| Compound | System | Theory | Remark | Result |
|---|---|---|---|---|
| amorphous InGaZnO$_4$ | O atom (neighbours Ga at 1.96 Å (which has 4 O), Ga at 2.00 Å (4 O), Ga at 2.02 Å (5 O), In at 2.17 Å (5 O); 2.41 Å from the defect) at an O vacancy (charge +2; the missing O was bonded to 1 In, 2 Ga and 1 Zn; nearest metals In at 2.3 Å, Zn at 2.3 Å, Ga at 2.4 Å, Ga at 2.7 Å and Ga at 2.9 Å) | DFT (r2SCAN) | not checked against measurements; a learned potential made the glass; includes a lasting rearrangement of the glass; without the cell's charged background, about 0.2 eV higher per unit of positive charge; with the core hole its sign may differ | initial-state O 1s core-level binding energy shift relative to the O average in the defect-free film 1.10 eV; initial-state O 1s core-level binding energy shift relative to the same atom in the defect-free structure 0.76 eV |
| amorphous SiO2 with 4.1 OH per nm² | reaction O-[C5H13O2Si]* + HfI4 → O-HfI3* + [C5H13O2Si]I at a full inhibitor layer of trimethoxy(propyl)silane (bound by Si(nPr)(OMe)3 + H* → SiC5H13O2* + CH4O; 2.8 per nm²), 1.45 nm² cell, gas at 10 Pa | transition-state theory on optB88-vdW//r2SCAN+rVV10 | not checked against measurements; a higher saddle may lie on the way; an unconfirmed saddle; one patch of a glass that a learned potential made; the separated products may be too high; the slab has a lower form; with estimated vibrations | log10 of the net rate per site in s⁻¹ at 150 °C, for this reaction in the absence of competing ones -30.3; log10 of the net rate per site in s⁻¹ at 250 °C, for this reaction in the absence of competing ones -24.7; log10 of the net rate per site in s⁻¹ at 350 °C, for this reaction in the absence of competing ones -20.9 |